Simulation summary

compound	space group	case	method	remark	result	lab value
α-GeSe	Pnma	-	rev-vdW-DF2	-	effective mass of electrons 0.23 m_e	-
LaNi3PtGa6	Amm2, No. 38	-	GGA-PBEsol	-	calculated band gap 0.0 eV	-
ZnTiBr6	Fm-3m	-	GGA-PBEsol	-	mean atomic volume 33 Å3/atom	-
TaNbRh6	P4/mmm, No. 123	under biaxial strain of -1.5% in the (001) plane	r2SCAN meta-GGA	-	density of states within about 0.2 eV of the Fermi energy 0.485 states/eV per atom; total energy per atom referenced to zero strain 10.20 meV atom⁻¹; average of the two in-plane principal stresses (tension taken as positive) -7.479 GPa	-
CsRb2ReO4	I-4, No. 82	-	PBEsol+SOC	-	calculated band gap 1.8 eV	-
CaAg2SnSe4	I-42m, No. 121	at the lattice parameters of CaAg2SnS4	r2SCAN meta-GGA	doubtful	hole effective mass (harmonic mean over directions) 0.564 m_e	-
Pb2Hg3S4Se	R3m	-	DFT-LDA	doubtful: it includes the strain energy of another functional's geometry	enthalpy of formation -0.4 eV per atom	-
NbPt3S3Se5	P3m1, No. 156	under uniaxial strain of +0.75% in the [0001] direction	GFN1-xTB (tight binding)	doubtful: this method may have relaxed the cell to another structure than the given one	density of states within about 0.4 eV of the Fermi energy 0.814 states/eV per atom; total energy per atom referenced to zero strain 0.089 meV atom⁻¹; axial stress under uniaxial loading (tensile positive) 0.106 GPa	-
CaLaGaPb	Amm2, No. 38	-	GGA-PBEsol	-	enthalpy of formation -0.6 eV per atom	-
NaVBr6	F-43m, No. 216	-	r2SCAN meta-GGA	doubtful	effective mass of electrons 1.15 m_e	-
MgTi3Ir4	R-3m	-	SevenNet-0 (machine-learned potential)	doubtful: the cell is unstable against strain in DFT	second-order elastic constant C44 32.21 GPa; ν (Hill average) 0.406; longitudinal acoustic velocity (polycrystalline average) 4.120 km s⁻¹; polycrystalline transverse sound velocity 1.643 km s⁻¹; Debye temperature (elastic) 222.9 K	-
β-CeZnPO	-	under biaxial strain of -0.75% in the (10-10) plane	GGA-PBEsol	-	density of states within about 0.2 eV of the Fermi energy 1.373 states/eV per atom; spin polarization near E_F 90.45 %; highest spin moment of any atom 0.836 μB; total energy per atom referenced to zero strain 1.318 meV atom⁻¹; average of the two in-plane principal stresses (tension taken as positive) -1.491 GPa	-
AgCuAl2S4	I-42m, No. 121	under biaxial strain of +0.5% in the (001) plane	MS1	-	hole effective mass (harmonic mean over directions) 0.794 m_e	-
MoCuAl2	P4/mmm	+2.4% biaxial strain in the (100) plane, other dimensions held	r2SCAN meta-GGA	-	R(589 nm) 44.13 %; RI at 589 nm 3.152; extinction coefficient κ (λ = 589 nm) 2.308; RI at 193 nm 1.961; extinction coefficient κ (λ = 193 nm) 2.470	-
trigonal Se	P3_121, No. 152	shear strain of +2.25% between the [0001] and [1-100] directions	PET-MAD-S 1.6+D3(BJ) (machine-learned potential)	-	total energy per atom referenced to zero strain 0.677 meV atom⁻¹; stress in shear 0.355 GPa	-
Mn3P	I-4, No. 82	under uniaxial strain of -1.6% in the [001] direction	GGA-PBEsol	-	a-axis lattice constant 8.821 Å; lattice parameter c 4.296 Å; theoretical density 7.779 g cm⁻³; average nearest-neighbor distance ⟨d_NN⟩ 2.219 Å; minimum first-shell distance around Mn 2.196 Å; longest Mn bond length in the first coordination shell 2.776 Å	unstrained Mn3P (Fe3P type, I-4): a = 9.178 Å (X-ray diffraction); unstrained Mn3P (I-4): density = 6.7 g/cm³
CaLa2Ag6	P6/mmm, No. 191	under uniaxial strain of -0.8% in the [11-20] direction	r2SCAN meta-GGA	-	lattice parameter c 3.739 Å; theoretical density 7.282 g cm⁻³; average nearest-neighbor distance ⟨d_NN⟩ 2.922 Å; minimum first-shell distance around Ca 3.291 Å; longest Ca bond length in the first coordination shell 3.739 Å; average transverse strain 0.381 %	-
Pd8Sn3	C2/m, No. 12	under uniaxial strain of +1.5% in the [100] direction	GGA-PBEsol	-	total energy per atom referenced to zero strain 0.785 meV atom⁻¹; axial stress under uniaxial loading (tensile positive) 1.199 GPa	-
Au9InSn2	P-6m2, No. 187	under biaxial strain of +3% in the (0001) plane	r2SCAN meta-GGA	doubtful	total energy per atom referenced to zero strain 4.278 meV atom⁻¹	-
Mg4HgPbSe4Te2	Cm	+1.5% biaxial strain in the (010) plane	r2SCAN meta-GGA	-	effective mass of electrons 0.26 m_e	-
SnBr2I2	C2/c, No. 15	under an applied pressure of 1.5 GPa	DFT-LDA	doubtful	hole effective mass (harmonic mean over directions) 1.485 m_e	-
CaAt2	P-3m1, No. 164	under biaxial strain of +2% in the (0001) plane	DFT-LDA	-	calculated band gap 2.7 eV	-
beta-oxygen (O)	-	under biaxial strain of -2% in the (0001) plane	rVV10	doubtful: two programs disagree under rVV10	mean atomic volume 17 Å3/atom	-
WLi6	Fm-3m, No. 225	-	OFR2	doubtful: a missing or small moment may come from starting with too little spin, or none	density of states within about 0.2 eV of the Fermi energy 1.845 states/eV per atom	-
VTiTaB3	Imm2	-	r2SCAN meta-GGA	-	mean atomic volume 11 Å3/atom	-
Cd3S2Te	P-3m1	-	GGA-PBEsol	-	mean atomic volume 22 Å3/atom	-
FeCo2PtN	P4/mmm, No. 123	under biaxial strain of +2% in the (001) plane	HSE12	-	net magnetization 1.5 μ_B/atom	-
YNi3Si2	P6/mmm, No. 191	-	AM05	-	calculated band gap 0.0 eV	-
In6S2OSe6	Imm2	-	SevenNet-0 (machine-learned potential)	-	G_VRH 8.34 GPa; isotropic Young's modulus in the Voigt–Reuss–Hill (VRH) scheme 21.29 GPa; ν (Hill average) 0.277; longitudinal acoustic velocity (polycrystalline average) 2.411 km s⁻¹; polycrystalline transverse sound velocity 1.339 km s⁻¹; Debye temperature (elastic) 143.5 K	-
TaPt3Se8	C2/m, No. 12	under uniaxial strain of -1.6% in the [001] direction	r2SCAN+D3(BJ)	-	mean atomic volume 22 Å3/atom	-
Mn3Rh	P-4m2, No. 115	shear strain of +5.4% between the [001] and [110] directions	GGA-PBEsol	-	average nearest-neighbor distance ⟨d_NN⟩ 2.482 Å; minimum first-shell distance around Mn 2.477 Å; longest Mn bond length in the first coordination shell 2.659 Å	-
In4Ga2Te3Se3	P3m1, No. 156	-	r2SCAN+D4	-	calculated band gap 0.7 eV	-